orthorhombic YNi4Ge (Cmmm), (010) surface by RPBE => E_ads(N) from RPBE -0.34 eV
Ba16Ga6O (C2), (101) surface by RPBE => E_ads(N) from RPBE -0.87 eV
orthorhombic ScNi4Si (Cmmm), (110) surface by RPBE => E_ads(N) from RPBE -1.15 eV
rhombohedral Sc2CO (R-3m), (10-14) surface by RPBE => E_ads(N) from RPBE -0.20 eV
orthorhombic LaSi (Cmcm), (010) surface by RPBE => E_ads(N) from RPBE -0.79 eV
orthorhombic Ba7Cu2Bi (Cmc21), (001) surface by RPBE (remark: relaxed again to a volume 10% larger than its try's) => E_ads(N) from RPBE -1.33 eV
rhombohedral UHfC2 (R-3m), (10-14) surface by RPBE => E_ads(N) from RPBE -1.25 eV
cubic Sc2CSe (Fd-3m), (100) surface by RPBE => E_ads(N) from RPBE -0.74 eV
Na2Sr5Ca4Sn3O4 (Cmmm) by RPBE (remark: −0.50 eV and −0.46 eV on other faces) => E_ads(N) from RPBE -0.20 eV
orthorhombic ScCoSi (Pnma), (101) surface by RPBE => E_ads(N) from RPBE -0.86 eV
orthorhombic TiTa6MoP8 (Cmm2), (001) surface by RPBE => E_ads(N) from RPBE -0.71 eV
trigonal LuZrBi2 (P-3m1), (10-10) surface by RPBE => E_ads(N) from RPBE -0.94 eV
tetragonal TiSn3 (P42/mnm), (111) surface by RPBE => E_ads(N) from RPBE -1.07 eV
monoclinic Y4GaTe3 (P2/c), (10-1) surface by RPBE => E_ads(N) from RPBE -1.00 eV
cubic Mo3Al2C (P4132), (110) surface by RPBE => E_ads(N) from RPBE -0.95 eV
monoclinic LaCoAl (C2/m), (001) surface by RPBE => E_ads(N) from RPBE -1.10 eV, adsorption energy of N2 calculated with the RPBE functional -0.83 eV, energy of adsorption of N minus that of N2 using the Hammer–Hansen–Nørskov revised PBE (RPBE) functional -0.27 eV
YThSi2 (P21/m) by RPBE => E_ads(N) from RPBE -1.42 eV
YRh2 (P63/mmc) by RPBE => E_ads(N) from RPBE -0.71 eV
rhombohedral Li5Si2 (R-3m), (0001) surface by RPBE => E_ads(N) from RPBE -0.70 eV
rhombohedral CaTaN2 (R-3m), (10-14) surface by RPBE => E_ads(N) from RPBE 0.96 eV
monoclinic CaY6ThC10 (Pm), (001) surface by RPBE => E_ads(N) from RPBE -1.02 eV
tetragonal Zr3Ru12AlC4 (P4/mmm), (001) surface by RPBE => E_ads(N) from RPBE -0.74 eV